Simulation summary

r2SCAN+rVV10 run on SnTe (tin telluride) (Pnma) finished: calculated band gap = 0.3 eV; vs observed: SnTe (phase not stated): band gap 0.3 eV (8e+20 carriers per cm³, 4.2 K, p-type, tunnelling)
optB88-vdW run on La2CoPtC (lanthanum cobalt platinum carbide) (P4/mmm) finished: calculated band gap = 0.0 eV
OFR2 run on C2 Hf1 N2 W3 (R-3m) finished: enthalpy of formation = -0.2 eV atom⁻¹
v2-sregTM run on Ti4InPbN2 (titanium indium lead nitride) (P-6m2) finished: electronic density of states near the Fermi level (within about 0.2 eV) = 0.646 states/eV per atom
PET-OMAD-S (machine-learned potential) run on Ge1 Sc2 Te4 (I-4m2) finished: enthalpy of formation = -0.8 eV atom⁻¹
HSE06 run on GaSe2 (P1), +2.4% uniaxial strain along [100] finished: unit cell dimension a = 3.978 Å, b = 6.325 Å, cell parameter along the c axis = 7.189 Å, crystal density = 4.642 g cm⁻³, mean NN distance = 2.369 Å, minimum distance from Se to its nearest neighbors = 2.327 Å
PET-OMat-S (machine-learned potential) run on Ca3Fe2PbO9 (P-3m1) finished: mean atomic volume = 13 Å³ per atom
LDA run on ScAsO3 (R3m) finished: K_0 = 98 GPa
rev-vdW-DF2 run on Ga8 Se3 Te5 (Pm), Pm configuration, 36% heteroatomic pairs (remark: doubtful: the gap is so narrow that the bands may be inverted) finished: electron effective mass = 0.13 m_e
CHGNet 0.3.0 (machine-learned potential) run on BaTa4C6 (barium tantalum carbide) (P4/mmm), uniaxial strain ∥ [110]: -1% finished: mean atomic volume = 15 Å³ per atom
MS-PBEl run on A15 V3Au, uniaxial strain ∥ [001]: +0.5% finished: electronic density of states near the Fermi level (within about 0.2 eV) = 1.576 states/eV per atom, strain-induced change in total energy = 0.306 meV atom⁻¹, axial stress under uniaxial loading (tensile positive) = 1.263 GPa
MACE-MPA-0 (machine-learned potential) run on Ag1 K5 O2 Te1 (P4/mmm) finished: enthalpy of formation = -1.1 eV atom⁻¹